Simulation summary

Within r2SCAN, an As vacancy with added O near the interface of Al2O3 on In0.5Ga0.5As(001) terminated by arsenic (1.1 Å below the upper Al2O3/As-terminated In0.5Ga0.5As(001) interface (interface 1), in the In0.5Ga0.5As) (remark: one site in one model; not checked against measurements) is found to have an oxygen binding energy (positive when bound, relative to the free atom) for a charge-conserving reaction at q = +1 of 6.45 eV, an oxygen binding energy (positive when bound, relative to the free atom) for a charge-conserving reaction at q = 0 of 6.37 eV, an energy gain upon attaching an isolated oxygen atom with the electron chemical potential at the VBM of In0.5Ga0.5As of 6.45 eV, an E_b vs. free O atom (E_F = E_v + E_g/2 in In0.5Ga0.5As, > 0 if bound) of 6.45 eV and an E_bind(O) (isolated-atom reference, exothermic positive, E_F = E_CBM of In0.5Ga0.5As) of 6.45 eV.
Within HSE06, an N vacancy with added O near the interface of Al2O3 on GaN(0001) (0.9 Å into the GaN from interface 2, the N face, (000-1), of GaN against Al2O3) (remark: one site in one model; not checked against measurements) is found to have an oxygen binding energy (positive when bound, relative to the free atom) for a charge-conserving reaction at q = +1 of 7.58 eV, an oxygen binding energy (positive when bound, relative to the free atom) for a charge-conserving reaction at q = -1 of 6.97 eV, an E_b vs. free O atom (E_F = E_v + E_g/2 in GaN, > 0 if bound) of 7.58 eV and an E_bind(O) (isolated-atom reference, exothermic positive, E_F = E_CBM of GaN) of 7.58 eV.
Within HISS, a Si dangling bond (backed by three O) with added O near the interface of SiO2 on Si0.5Ge0.5(001) strained to Si (3.2 angstroms inside the SiO2 (amorphous) from interface 2) (remark: one site in one model; the site was built around H, so may be tight; a lower structure may be missing; the passivant also bonds to other atoms; not checked against measurements) is found to have an oxygen binding energy (positive when bound, relative to the free atom) for a charge-conserving reaction at q = -1 of 8.27 eV, an energy gain upon attaching an isolated oxygen atom with the electron chemical potential at the VBM of Si0.5Ge0.5 of 6.92 eV, an E_b vs. free O atom (E_F = E_v + E_g/2 in Si0.5Ge0.5, > 0 if bound) of 7.41 eV and an E_bind(O) (isolated-atom reference, exothermic positive, E_F = E_CBM of Si0.5Ge0.5) of 7.90 eV.
a near-interface N vacancy with incorporated O in the Si3N4/Si(001) stack (2.1 angstroms inside the Si3N4 (amorphous) from interface 1) was studied in HSE06 (remark: one site in one model; a lower state of another sort isn't counted; includes a wider rearrangement of the stack; the defect moves or rebonds away from this site; not checked against measurements), where its oxygen binding energy referenced to the free atom for a Fermi level in the middle of the silicon band gap (positive when bound) equals 8.64 eV.
Within HISS, a Ga DB (N_3 back-bonds) with added O, Si3N4 on polar Al0.25Ga0.75N, near-interface (in the Al0.25Ga0.75N layer, 0.6 Å from its metal-polar (0001) boundary with Si3N4 (interface 1)) (remark: one site in one model; the site was built around H, so may be tight; a lower structure may be missing; the passivant also bonds to other atoms; not checked against measurements) is found to have an energy gain upon attaching an isolated oxygen atom with the electron chemical potential at the VBM of Al0.25Ga0.75N of 1.02 eV and an E_b vs. free O atom (E_F = E_v + E_g/2 in Al0.25Ga0.75N, > 0 if bound) of 5.62 eV.